According to r2SCAN+rVV10, HgNb8P4Se8 in #187 (ISPIN = 1) has a formation energy of -0.96 eV/atom.
At the r²SCAN level, BiGaHfSnO8 in #44 shows a volume of 12.1 Å³/atom.
At the r²SCAN level, interstitial hydrogen in C15b CaMgNi4 shows a binding energy of one added H atom of 0.31 eV, a volume that one added H atom takes up of 5.3 Å³ and a change of the cell's net moment with one H atom added of -0.65 μB.
At the r²SCAN level, a CaRh3Te6(0001) slab in #162 shows a surface energy of 0.38 J/m2.
According to r2SCAN+rVV10, SrLaMnAlO6 in #129 has a formation energy of -3.21 eV/atom.
At the r²SCAN level, a FeAl2Si(21-30) slab in #194 (ISPIN = 1) shows a surface energy of 1.50 J/m2.
At the r²SCAN level, a Cs2Sr3Ti4O11F2(100) slab in #42 shows a surface energy of 0.06 J/m2.
According to r²SCAN, a NiGeTe(100) slab in #198 (slab: large) has an adsorption energy of H by r2SCAN of -0.07 eV, an adsorption energy of CO by r2SCAN of -1.08 eV and an adsorption energy of H less that of CO by r2SCAN of 1.01 eV.
At the r2SCAN, against HSE06's band edges level, interstitial H in Ba2LaZr3AsO8 in Pmma shows a defect's donor level, below the conduction-band bottom of 0.35 eV, a defect's acceptor level, above the valence-band top of 1.34 eV, a defect's deepest level, from the nearer band edge of 0.35 eV and a formation energy of interstitial H⁺ at the valence-band top of 0.20 eV.
At the r²SCAN level, SrCrN2 in P21/c shows a density of 4.69 g/cm³, an energy above competing phases of 82 meV/atom and a cohesive energy of 4.67 eV/atom.
At the r²SCAN level, Au7Hg in #187 shows a net magnetic moment of 0.00 μB/atom.
At the r²SCAN level, Ca3AgSi3 in #12 shows a shear modulus of 41 GPa and a Young's modulus of 101 GPa.
According to r²SCAN, Zn3Mn4N8 in #156 has a volume of 10.4 Å³/atom.
At the r²SCAN level, ZrAuZn in #194 shows a formation energy of -0.53 eV/atom.
At the HSE06 level, Mn3Al3O8 in #12 shows a calculated least direct gap of 3.01 eV, a density of 4.39 g/cm³ and an energy above competing phases of 12 meV/atom.
At the r²SCAN level, CaCuF4 in #140 shows a largest atomic moment of 0.77 μB, a magnetisation of 0.00 T and a lead of parallel spins over the best other order of -2 meV per magnetic atom.